Relaxed structures from a DFT study of CH3 adsorbed on Ir(111) precovered with 1.9 hfac per nm²

They can include metastable forms and reference structures, such as a clean host or a free molecule. Learned potentials proposed many of the starting structures, and made any amorphous part.

A slab (C16F18H6Ir150O6), relaxed in rev-vdW-DF2 with the first 100 atoms held:
196
Lattice="13.643 0 0 -6.8215 11.8152 0 0 0 30" pbc="T T F"
Ir 1.364 0.788 6
Ir 4.093 0.788 6
Ir 6.821 0.788 6
Ir 9.55 0.788 6
Ir 12.279 0.788 6
Ir 0 3.151 6
Ir 2.729 3.151 6
Ir 5.457 3.151 6
Ir 8.186 3.151 6
Ir 10.914 3.151 6
Ir -1.364 5.514 6
Ir 1.364 5.514 6
Ir 4.093 5.514 6
Ir 6.822 5.514 6
Ir 9.55 5.514 6
Ir -2.729 7.877 6
Ir 0 7.877 6
Ir 2.729 7.877 6
Ir 5.457 7.877 6
Ir 8.186 7.877 6
Ir -4.093 10.24 6
Ir -1.364 10.24 6
Ir 1.364 10.24 6
Ir 4.093 10.24 6
Ir 6.822 10.24 6
Ir 0 0 8.228
Ir 2.729 0 8.228
Ir 5.457 0 8.228
Ir 8.186 0 8.228
Ir 10.914 0 8.228
Ir -1.364 2.363 8.228
Ir 1.364 2.363 8.228
Ir 4.093 2.363 8.228
Ir 6.822 2.363 8.228
Ir 9.55 2.363 8.228
Ir -2.729 4.726 8.228
Ir 0 4.726 8.228
Ir 2.729 4.726 8.228
Ir 5.457 4.726 8.228
Ir 8.186 4.726 8.228
Ir -4.093 7.089 8.228
Ir -1.364 7.089 8.228
Ir 1.364 7.089 8.228
Ir 4.093 7.089 8.228
Ir 6.821 7.089 8.228
Ir -5.457 9.452 8.228
Ir -2.729 9.452 8.228
Ir 0 9.452 8.228
Ir 2.729 9.452 8.228
Ir 5.457 9.452 8.228
Ir 0 1.575 10.456
Ir 2.729 1.575 10.456
Ir 5.457 1.575 10.456
Ir 8.186 1.575 10.456
Ir 10.914 1.575 10.456
Ir -1.364 3.938 10.456
Ir 1.364 3.938 10.456
Ir 4.093 3.938 10.456
Ir 6.822 3.938 10.456
Ir 9.55 3.938 10.456
Ir -2.729 6.301 10.456
Ir 0 6.301 10.456
Ir 2.729 6.301 10.456
Ir 5.457 6.301 10.456
Ir 8.186 6.301 10.456
Ir -4.093 8.665 10.456
Ir -1.364 8.665 10.456
Ir 1.364 8.665 10.456
Ir 4.093 8.665 10.456
Ir 6.821 8.665 10.456
Ir -5.457 11.027 10.456
Ir -2.729 11.027 10.456
Ir 0 11.027 10.456
Ir 2.729 11.027 10.456
Ir 5.457 11.027 10.456
Ir 1.364 0.788 12.684
Ir 4.093 0.788 12.684
Ir 6.821 0.788 12.684
Ir 9.55 0.788 12.684
Ir 12.279 0.788 12.684
Ir 0 3.151 12.684
Ir 2.729 3.151 12.684
Ir 5.457 3.151 12.684
Ir 8.186 3.151 12.684
Ir 10.914 3.151 12.684
Ir -1.364 5.514 12.684
Ir 1.364 5.514 12.684
Ir 4.093 5.514 12.684
Ir 6.822 5.514 12.684
Ir 9.55 5.514 12.684
Ir -2.729 7.877 12.684
Ir 0 7.877 12.684
Ir 2.729 7.877 12.684
Ir 5.457 7.877 12.684
Ir 8.186 7.877 12.684
Ir -4.093 10.24 12.684
Ir -1.364 10.24 12.684
Ir 1.364 10.24 12.684
Ir 4.093 10.24 12.684
Ir 6.822 10.24 12.684
Ir 2.718 -0.001 14.886
Ir 5.452 0.01 14.893
Ir 8.194 0.018 14.897
Ir 10.923 0.008 14.932
Ir 1.367 2.373 14.92
Ir 4.103 2.376 14.931
Ir 6.829 2.373 14.93
Ir 9.553 2.357 14.927
Ir 12.273 2.36 14.912
Ir -2.73 4.726 14.886
Ir 0.017 4.725 14.919
Ir 2.73 4.726 14.935
Ir 5.46 4.727 14.891
Ir 8.178 4.731 14.896
Ir -4.095 7.109 14.923
Ir -1.351 7.08 14.892
Ir 1.37 7.076 14.898
Ir 4.082 7.077 14.907
Ir 6.817 7.103 14.91
Ir -2.744 9.443 14.908
Ir 0.018 9.444 14.901
Ir 2.718 9.444 14.913
Ir 5.452 9.456 14.909
Ir 8.171 9.453 14.905
Ir 6.811 11.802 14.909
Ir -1.372 8.671 17.045
Ir -2.709 11.041 17.048
Ir -0.018 11.025 17.041
Ir 2.721 1.543 17.071
Ir 0.017 1.561 17.064
Ir 8.198 1.581 17.132
Ir 1.334 3.91 17.124
Ir -1.382 3.966 17.076
Ir 4.11 3.953 17.092
Ir 9.548 3.976 17.062
Ir -2.724 6.29 17.065
Ir 5.468 6.327 17.058
Ir 8.181 6.295 17.075
Ir 4.074 8.646 17.054
Ir -4.063 8.666 17.127
Ir 1.351 8.706 17.129
Ir 2.722 11.023 17.056
Ir 5.446 11.053 17.124
Ir 5.467 1.55 17.171
Ir 10.929 1.615 17.187
Ir 6.815 3.954 17.185
Ir -0.01 6.335 17.18
Ir 2.731 6.295 17.173
Ir 6.799 8.655 17.174
Ir -5.439 11.025 17.175
O 4.644 4.144 19.042
O -4.178 9.271 19.049
C 5.921 3.617 19.105
C 0.712 6.938 19.109
O 0.95 8.294 19.055
C -5.274 10.105 19.109
O 8.037 1.279 19.214
C 5.758 2.071 19.249
O 1.582 3.88 19.197
O 5.287 10.772 19.199
C 10.987 1.735 19.304
C 2.11 6.23 19.252
C 7.112 9.194 19.25
H 12.033 1.77 19.641
H 10.462 2.639 19.642
H 10.493 0.841 19.703
C 6.895 1.315 19.734
C 5.888 9.802 19.727
H 4.85 1.863 19.831
C 2.066 4.874 19.788
H 7.382 8.305 19.838
H 2.759 6.877 19.856
F -1.418 7.428 20.093
F -3.907 11.801 20.125
F 6.655 5.644 20.164
C 6.667 4.296 20.274
C -0.288 6.707 20.261
C -5.046 11.087 20.279
F 0.754 0.155 20.414
F 7.962 3.9 20.354
F -0.644 5.403 20.377
F -0.894 11.17 20.61
F 4.883 7.923 20.748
C 6.71 0.402 20.971
C 5.206 9.222 20.987
C 2.564 4.557 21.224
F 3.05 3.307 21.305
F 4.087 9.884 21.298
F 0.259 7.088 21.441
F -4.941 10.413 21.449
F 1.059 11.744 21.414
F 6.085 3.983 21.457
F 3.517 5.424 21.609
F 6.097 1.059 21.974
F 6.042 9.254 22.042
F 1.531 4.653 22.09

A slab (C16F18H6Ir150O6), relaxed in rev-vdW-DF2 with the first 100 atoms held:
196
Lattice="13.643 0 0 -6.8215 11.8152 0 0 0 30" pbc="T T F"
Ir 1.364 0.788 6
Ir 4.093 0.788 6
Ir 6.821 0.788 6
Ir 9.55 0.788 6
Ir 12.279 0.788 6
Ir 0 3.151 6
Ir 2.729 3.151 6
Ir 5.457 3.151 6
Ir 8.186 3.151 6
Ir 10.914 3.151 6
Ir -1.364 5.514 6
Ir 1.364 5.514 6
Ir 4.093 5.514 6
Ir 6.822 5.514 6
Ir 9.55 5.514 6
Ir -2.729 7.877 6
Ir 0 7.877 6
Ir 2.729 7.877 6
Ir 5.457 7.877 6
Ir 8.186 7.877 6
Ir -4.093 10.24 6
Ir -1.364 10.24 6
Ir 1.364 10.24 6
Ir 4.093 10.24 6
Ir 6.822 10.24 6
Ir 0 0 8.228
Ir 2.729 0 8.228
Ir 5.457 0 8.228
Ir 8.186 0 8.228
Ir 10.914 0 8.228
Ir -1.364 2.363 8.228
Ir 1.364 2.363 8.228
Ir 4.093 2.363 8.228
Ir 6.822 2.363 8.228
Ir 9.55 2.363 8.228
Ir -2.729 4.726 8.228
Ir 0 4.726 8.228
Ir 2.729 4.726 8.228
Ir 5.457 4.726 8.228
Ir 8.186 4.726 8.228
Ir -4.093 7.089 8.228
Ir -1.364 7.089 8.228
Ir 1.364 7.089 8.228
Ir 4.093 7.089 8.228
Ir 6.821 7.089 8.228
Ir -5.457 9.452 8.228
Ir -2.729 9.452 8.228
Ir 0 9.452 8.228
Ir 2.729 9.452 8.228
Ir 5.457 9.452 8.228
Ir 0 1.575 10.456
Ir 2.729 1.575 10.456
Ir 5.457 1.575 10.456
Ir 8.186 1.575 10.456
Ir 10.914 1.575 10.456
Ir -1.364 3.938 10.456
Ir 1.364 3.938 10.456
Ir 4.093 3.938 10.456
Ir 6.822 3.938 10.456
Ir 9.55 3.938 10.456
Ir -2.729 6.301 10.456
Ir 0 6.301 10.456
Ir 2.729 6.301 10.456
Ir 5.457 6.301 10.456
Ir 8.186 6.301 10.456
Ir -4.093 8.665 10.456
Ir -1.364 8.665 10.456
Ir 1.364 8.665 10.456
Ir 4.093 8.665 10.456
Ir 6.821 8.665 10.456
Ir -5.457 11.027 10.456
Ir -2.729 11.027 10.456
Ir 0 11.027 10.456
Ir 2.729 11.027 10.456
Ir 5.457 11.027 10.456
Ir 1.364 0.788 12.684
Ir 4.093 0.788 12.684
Ir 6.821 0.788 12.684
Ir 9.55 0.788 12.684
Ir 12.279 0.788 12.684
Ir 0 3.151 12.684
Ir 2.729 3.151 12.684
Ir 5.457 3.151 12.684
Ir 8.186 3.151 12.684
Ir 10.914 3.151 12.684
Ir -1.364 5.514 12.684
Ir 1.364 5.514 12.684
Ir 4.093 5.514 12.684
Ir 6.822 5.514 12.684
Ir 9.55 5.514 12.684
Ir -2.729 7.877 12.684
Ir 0 7.877 12.684
Ir 2.729 7.877 12.684
Ir 5.457 7.877 12.684
Ir 8.186 7.877 12.684
Ir -4.093 10.24 12.684
Ir -1.364 10.24 12.684
Ir 1.364 10.24 12.684
Ir 4.093 10.24 12.684
Ir 6.822 10.24 12.684
Ir 5.474 0 14.898
Ir 8.184 0.01 14.911
Ir 10.912 0.005 14.899
Ir 9.543 2.349 14.935
Ir 1.363 2.378 14.91
Ir 4.107 2.359 14.894
Ir 12.264 2.361 14.892
Ir 0.007 4.732 14.903
Ir 2.713 4.731 14.922
Ir 5.454 4.726 14.882
Ir 8.184 4.725 14.894
Ir 10.909 4.729 14.87
Ir -4.091 7.122 14.907
Ir -1.354 7.093 14.908
Ir 1.36 7.084 14.903
Ir 4.097 7.075 14.934
Ir 6.824 7.093 14.902
Ir 2.718 9.44 14.912
Ir 5.482 9.434 14.93
Ir 8.185 9.443 14.905
Ir -2.725 9.461 14.944
Ir 0.016 9.457 14.941
Ir -4.071 11.802 14.905
Ir 6.817 11.813 14.867
Ir 6.827 2.38 14.971
Ir -0.005 1.564 17.043
Ir 2.704 1.578 17.049
Ir -1.398 3.945 17.043
Ir -5.492 11.07 17.042
Ir 8.197 1.606 17.141
Ir 1.364 3.922 17.128
Ir 4.067 3.919 17.063
Ir 9.581 3.946 17.058
Ir 6.778 3.962 17.121
Ir -2.729 6.288 17.063
Ir 5.399 6.263 17.094
Ir 8.231 6.265 17.101
Ir -4.084 8.646 17.123
Ir -1.356 8.651 17.065
Ir 1.39 8.693 17.123
Ir 4.118 8.684 17.06
Ir -2.768 11.035 17.105
Ir 2.755 11.034 17.058
Ir 5.46 11.031 17.067
Ir 5.413 1.567 17.19
Ir 10.957 1.573 17.203
Ir -0.042 6.281 17.172
Ir 2.705 6.33 17.193
Ir 0.01 11.037 17.159
Ir 6.823 8.665 17.322
O 6.301 5.421 18.845
C 7.444 6.252 19.035
O -2.666 11.573 19.037
C 5.227 0.618 19.108
C 1.948 6.93 19.122
O 1.738 8.293 19.063
O -4.457 8.77 19.117
O 8.286 1.355 19.223
O 1.054 3.897 19.214
C 0.544 6.259 19.247
C -0.309 11.544 19.233
C 11.229 1.599 19.308
C 6.988 7.671 19.257
C 7.862 8.812 19.31
H 12.27 1.836 19.573
H 10.982 0.605 19.7
H 10.557 2.358 19.728
C 0.509 4.897 19.745
C 7.677 0.402 19.767
H -0.106 6.919 19.839
H 6.054 7.763 19.815
H -0.567 10.649 19.817
F -5.622 11.128 19.92
F 8.511 4.34 20.026
F 3.803 2.244 20.144
C 8.266 5.664 20.197
F 4.002 7.425 20.244
C 4.971 1.582 20.287
C 2.882 6.667 20.319
C 7.459 9.945 20.27
F 6.119 10.127 20.337
F 5.957 2.502 20.421
F 3.258 5.372 20.41
F 9.451 6.285 20.353
F -1.641 4.704 20.679
F 2.481 10.866 20.804
C -0.326 4.59 21.011
C 1.486 11.743 21.1
F 7.577 5.795 21.358
F 4.906 0.892 21.454
F -0.108 3.35 21.463
F 2.267 6.993 21.483
F 7.895 9.642 21.511
F 8.834 0.955 21.781
F 0.596 11.112 21.884
F -0.073 5.466 21.999

A slab (C16F18H6Ir150O6), relaxed in rev-vdW-DF2 with the first 100 atoms held:
196
Lattice="13.643 0 0 -6.8215 11.8152 0 0 0 30" pbc="T T F"
Ir 1.364 0.788 6
Ir 4.093 0.788 6
Ir 6.821 0.788 6
Ir 9.55 0.788 6
Ir 12.279 0.788 6
Ir 0 3.151 6
Ir 2.729 3.151 6
Ir 5.457 3.151 6
Ir 8.186 3.151 6
Ir 10.914 3.151 6
Ir -1.364 5.514 6
Ir 1.364 5.514 6
Ir 4.093 5.514 6
Ir 6.822 5.514 6
Ir 9.55 5.514 6
Ir -2.729 7.877 6
Ir 0 7.877 6
Ir 2.729 7.877 6
Ir 5.457 7.877 6
Ir 8.186 7.877 6
Ir -4.093 10.24 6
Ir -1.364 10.24 6
Ir 1.364 10.24 6
Ir 4.093 10.24 6
Ir 6.822 10.24 6
Ir 0 0 8.228
Ir 2.729 0 8.228
Ir 5.457 0 8.228
Ir 8.186 0 8.228
Ir 10.914 0 8.228
Ir -1.364 2.363 8.228
Ir 1.364 2.363 8.228
Ir 4.093 2.363 8.228
Ir 6.822 2.363 8.228
Ir 9.55 2.363 8.228
Ir -2.729 4.726 8.228
Ir 0 4.726 8.228
Ir 2.729 4.726 8.228
Ir 5.457 4.726 8.228
Ir 8.186 4.726 8.228
Ir -4.093 7.089 8.228
Ir -1.364 7.089 8.228
Ir 1.364 7.089 8.228
Ir 4.093 7.089 8.228
Ir 6.821 7.089 8.228
Ir -5.457 9.452 8.228
Ir -2.729 9.452 8.228
Ir 0 9.452 8.228
Ir 2.729 9.452 8.228
Ir 5.457 9.452 8.228
Ir 0 1.575 10.456
Ir 2.729 1.575 10.456
Ir 5.457 1.575 10.456
Ir 8.186 1.575 10.456
Ir 10.914 1.575 10.456
Ir -1.364 3.938 10.456
Ir 1.364 3.938 10.456
Ir 4.093 3.938 10.456
Ir 6.822 3.938 10.456
Ir 9.55 3.938 10.456
Ir -2.729 6.301 10.456
Ir 0 6.301 10.456
Ir 2.729 6.301 10.456
Ir 5.457 6.301 10.456
Ir 8.186 6.301 10.456
Ir -4.093 8.665 10.456
Ir -1.364 8.665 10.456
Ir 1.364 8.665 10.456
Ir 4.093 8.665 10.456
Ir 6.821 8.665 10.456
Ir -5.457 11.027 10.456
Ir -2.729 11.027 10.456
Ir 0 11.027 10.456
Ir 2.729 11.027 10.456
Ir 5.457 11.027 10.456
Ir 1.364 0.788 12.684
Ir 4.093 0.788 12.684
Ir 6.821 0.788 12.684
Ir 9.55 0.788 12.684
Ir 12.279 0.788 12.684
Ir 0 3.151 12.684
Ir 2.729 3.151 12.684
Ir 5.457 3.151 12.684
Ir 8.186 3.151 12.684
Ir 10.914 3.151 12.684
Ir -1.364 5.514 12.684
Ir 1.364 5.514 12.684
Ir 4.093 5.514 12.684
Ir 6.822 5.514 12.684
Ir 9.55 5.514 12.684
Ir -2.729 7.877 12.684
Ir 0 7.877 12.684
Ir 2.729 7.877 12.684
Ir 5.457 7.877 12.684
Ir 8.186 7.877 12.684
Ir -4.093 10.24 12.684
Ir -1.364 10.24 12.684
Ir 1.364 10.24 12.684
Ir 4.093 10.24 12.684
Ir 6.822 10.24 12.684
Ir 2.716 -0.001 14.92
Ir 5.446 0.005 14.88
Ir 8.188 0.018 14.904
Ir -1.353 2.366 14.888
Ir 1.376 2.353 14.903
Ir 4.08 2.355 14.907
Ir 6.837 2.373 14.916
Ir 9.549 2.369 14.901
Ir -2.735 4.742 14.93
Ir -0.004 4.741 14.898
Ir 2.728 4.724 14.882
Ir 5.47 4.717 14.902
Ir 8.195 4.726 14.91
Ir -1.369 7.099 14.91
Ir 1.347 7.1 14.913
Ir 4.095 7.082 14.881
Ir 6.844 7.088 14.923
Ir -2.744 9.445 14.935
Ir -0.006 9.449 14.898
Ir 2.715 9.446 14.905
Ir 5.466 9.456 14.897
Ir 8.183 9.452 14.92
Ir -6.81 11.797 14.923
Ir 4.111 11.808 14.907
Ir -4.089 7.09 14.976
Ir 10.945 1.577 17.049
Ir 4.077 8.643 17.042
Ir 2.73 11.031 17.045
Ir -0.013 11.053 17.046
Ir 0.021 1.573 17.075
Ir 5.464 1.59 17.066
Ir 8.169 1.55 17.128
Ir -1.339 3.891 17.059
Ir 1.358 3.954 17.059
Ir 4.1 3.959 17.061
Ir -2.722 6.251 17.114
Ir 2.715 6.286 17.067
Ir 5.403 6.309 17.059
Ir 8.143 6.317 17.107
Ir -4.054 8.694 17.109
Ir 1.393 8.669 17.127
Ir 6.772 8.668 17.129
Ir -2.7 11.081 17.065
Ir 5.442 11.055 17.133
Ir 2.741 1.621 17.224
Ir 9.568 3.898 17.155
Ir 6.816 3.963 17.19
Ir -0.015 6.289 17.196
Ir -1.339 8.709 17.151
Ir -5.431 11.018 17.237
O 7.778 5.935 19.045
C 7.577 4.567 19.112
O -2.203 6.136 19.051
C -0.922 6.649 19.114
O -4.25 9.095 19.058
C -5.316 9.964 19.141
O 8.495 1.547 19.213
C 8.985 3.915 19.235
C -1.06 8.199 19.23
O 1.233 8.961 19.204
C 7.034 9.089 19.208
O 5.289 10.757 19.22
C 3.002 2.14 19.268
H 3.309 3.19 19.417
H 3.773 1.489 19.697
C 9.067 2.549 19.713
H 7.265 8.162 19.749
C 0.089 8.935 19.722
C 5.846 9.743 19.717
H 2.035 1.988 19.764
H 9.652 4.591 19.791
H -1.977 8.436 19.791
F -0.165 4.62 20.149
F 5.455 4.968 20.159
C 6.625 4.302 20.296
C -0.205 5.963 20.296
F 6.336 2.984 20.437
F 1.069 6.4 20.447
C -5.112 10.802 20.421
F 0.855 0.036 20.497
F -3.852 11.263 20.519
F 3.877 8.79 20.616
F -0.87 10.887 20.629
F 11.18 2.772 20.762
C 9.944 2.252 20.955
C 5.116 9.202 20.974
C -0.08 9.834 20.971
F 10.063 0.938 21.174
F 1.091 10.306 21.408
F 7.188 4.718 21.456
F -0.859 6.221 21.455
F 5.759 8.162 21.529
F -5.341 10.032 21.521
F 4.991 10.175 21.893
F -0.685 9.166 21.971
F 9.41 2.832 22.05

A slab (C16F18H6Ir150O6), relaxed in rev-vdW-DF2 with the first 100 atoms held:
196
Lattice="13.643 0 0 -6.8215 11.8152 0 0 0 30" pbc="T T F"
Ir 1.364 0.788 6
Ir 4.093 0.788 6
Ir 6.821 0.788 6
Ir 9.55 0.788 6
Ir 12.279 0.788 6
Ir 0 3.151 6
Ir 2.729 3.151 6
Ir 5.457 3.151 6
Ir 8.186 3.151 6
Ir 10.914 3.151 6
Ir -1.364 5.514 6
Ir 1.364 5.514 6
Ir 4.093 5.514 6
Ir 6.822 5.514 6
Ir 9.55 5.514 6
Ir -2.729 7.877 6
Ir 0 7.877 6
Ir 2.729 7.877 6
Ir 5.457 7.877 6
Ir 8.186 7.877 6
Ir -4.093 10.24 6
Ir -1.364 10.24 6
Ir 1.364 10.24 6
Ir 4.093 10.24 6
Ir 6.822 10.24 6
Ir 0 0 8.228
Ir 2.729 0 8.228
Ir 5.457 0 8.228
Ir 8.186 0 8.228
Ir 10.914 0 8.228
Ir -1.364 2.363 8.228
Ir 1.364 2.363 8.228
Ir 4.093 2.363 8.228
Ir 6.822 2.363 8.228
Ir 9.55 2.363 8.228
Ir -2.729 4.726 8.228
Ir 0 4.726 8.228
Ir 2.729 4.726 8.228
Ir 5.457 4.726 8.228
Ir 8.186 4.726 8.228
Ir -4.093 7.089 8.228
Ir -1.364 7.089 8.228
Ir 1.364 7.089 8.228
Ir 4.093 7.089 8.228
Ir 6.821 7.089 8.228
Ir -5.457 9.452 8.228
Ir -2.729 9.452 8.228
Ir 0 9.452 8.228
Ir 2.729 9.452 8.228
Ir 5.457 9.452 8.228
Ir 0 1.575 10.456
Ir 2.729 1.575 10.456
Ir 5.457 1.575 10.456
Ir 8.186 1.575 10.456
Ir 10.914 1.575 10.456
Ir -1.364 3.938 10.456
Ir 1.364 3.938 10.456
Ir 4.093 3.938 10.456
Ir 6.822 3.938 10.456
Ir 9.55 3.938 10.456
Ir -2.729 6.301 10.456
Ir 0 6.301 10.456
Ir 2.729 6.301 10.456
Ir 5.457 6.301 10.456
Ir 8.186 6.301 10.456
Ir -4.093 8.665 10.456
Ir -1.364 8.665 10.456
Ir 1.364 8.665 10.456
Ir 4.093 8.665 10.456
Ir 6.821 8.665 10.456
Ir -5.457 11.027 10.456
Ir -2.729 11.027 10.456
Ir 0 11.027 10.456
Ir 2.729 11.027 10.456
Ir 5.457 11.027 10.456
Ir 1.364 0.788 12.684
Ir 4.093 0.788 12.684
Ir 6.821 0.788 12.684
Ir 9.55 0.788 12.684
Ir 12.279 0.788 12.684
Ir 0 3.151 12.684
Ir 2.729 3.151 12.684
Ir 5.457 3.151 12.684
Ir 8.186 3.151 12.684
Ir 10.914 3.151 12.684
Ir -1.364 5.514 12.684
Ir 1.364 5.514 12.684
Ir 4.093 5.514 12.684
Ir 6.822 5.514 12.684
Ir 9.55 5.514 12.684
Ir -2.729 7.877 12.684
Ir 0 7.877 12.684
Ir 2.729 7.877 12.684
Ir 5.457 7.877 12.684
Ir 8.186 7.877 12.684
Ir -4.093 10.24 12.684
Ir -1.364 10.24 12.684
Ir 1.364 10.24 12.684
Ir 4.093 10.24 12.684
Ir 6.822 10.24 12.684
Ir 2.734 0.001 14.875
Ir 5.465 0.014 14.885
Ir 13.635 0 14.893
Ir 12.278 2.349 14.923
Ir 1.352 2.357 14.914
Ir 4.104 2.376 14.925
Ir 6.815 2.363 14.908
Ir 9.565 2.36 14.904
Ir -2.728 4.738 14.897
Ir -0.005 4.744 14.908
Ir 2.731 4.726 14.907
Ir 5.441 4.728 14.917
Ir 8.187 4.726 14.893
Ir -4.085 7.097 14.918
Ir -1.369 7.1 14.91
Ir 1.355 7.073 14.941
Ir 4.082 7.086 14.905
Ir 6.81 7.083 14.904
Ir -5.449 9.44 14.905
Ir -2.723 9.445 14.905
Ir -0.001 9.444 14.906
Ir 2.74 9.45 14.944
Ir 5.443 9.45 14.925
Ir 1.38 11.807 14.906
Ir 4.102 11.813 14.907
Ir 1.354 3.925 17.048
Ir -5.436 11.028 17.039
Ir -2.726 11.066 17.048
Ir 0.015 1.596 17.139
Ir 2.728 1.552 17.054
Ir 8.171 1.608 17.056
Ir -1.391 3.91 17.063
Ir 4.108 3.924 17.128
Ir 9.546 3.942 17.078
Ir 6.838 3.966 17.068
Ir -0.01 6.257 17.126
Ir 8.191 6.282 17.082
Ir -4.114 8.661 17.127
Ir 1.345 8.663 17.067
Ir 4.117 8.687 17.113
Ir 6.845 8.674 17.052
Ir -0.017 11.029 17.057
Ir 2.674 11.038 17.102
Ir 5.494 11.034 17.146
Ir 5.475 1.563 17.201
Ir 10.879 1.556 17.221
Ir -2.724 6.29 17.192
Ir 2.719 6.287 17.152
Ir 5.47 6.322 17.191
Ir -1.36 8.701 17.157
O 4.549 8.301 19.045
O 2.827 11.5 19.041
C 10.719 0.547 19.131
O -0.56 6.119 19.062
C -1.83 6.66 19.113
C 4.725 6.932 19.109
O 0.164 1.303 19.219
O 3.751 3.938 19.204
C 3.305 6.309 19.238
C -1.657 8.197 19.235
O -3.943 8.973 19.205
C 5.194 11.494 19.221
C 5.586 1.559 19.319
H 6.196 0.713 19.663
H 4.566 1.475 19.716
H 6.04 2.501 19.658
C 3.194 4.95 19.71
C -2.785 8.97 19.702
C 13.19 0.352 19.753
H 2.666 6.996 19.806
H -0.747 8.407 19.811
H 4.966 10.57 19.775
F 9.411 2.275 20.169
F -2.547 4.685 20.248
F 6.813 7.338 20.212
C -2.568 6.026 20.308
C 5.666 6.634 20.295
C 10.453 1.437 20.364
F 5.985 5.32 20.381
F 9.782 6.421 20.387
F 1.303 3.785 20.534
F 11.538 2.178 20.692
F -3.258 11.063 20.73
C 2.306 4.601 20.93
C -2.641 9.884 20.943
F 7.466 10.414 20.867
C -6.68 11.655 21.086
F -1.347 10.136 21.229
F 10.152 0.67 21.439
F 1.12 0.632 21.535
F 1.765 5.691 21.499
F -1.966 6.395 21.472
F 5.062 6.974 21.465
F 3.038 3.951 21.856
F -3.207 9.292 22.012
F 6.012 11.557 22.034
